SrLaAgGe (F-43m); HSE (remark: doubtful); near-Fermi-level density of states (DOS, window half-width ≈ 0.2 eV): 0.391 states/eV per atom; Fermi velocity averaged over the Fermi surface: 3.614 10⁵ m/s
NbZrN2 (Pmma, #51); HSE; cell volume per atom: 11.1 Å³/atom
Cu2ScYO4 (P-3m1, #164); HSE06+BSE; binding energy of the first direct exciton: 0.499 eV; lowest bright exciton energy: 3.291 eV; refractive index n at 589 nm with electron-hole interaction: 2.437
CdZnMg2Se4 (Cm, #8); HISS; harmonic mean of the directional hole effective masses: 0.476 m_0; polycrystalline shear modulus in the Voigt-Reuss-Hill approximation: 20.29 GPa; Young's modulus (Voigt–Reuss–Hill average): 54.22 GPa; ω_max(Γ) of the simulation cell: 301.4 cm-1; alloy formation enthalpy from the Cm parent compounds MgCdSe2 and MgZnSe2: 6.141 meV per atom; Poisson's ratio (Hill): 0.336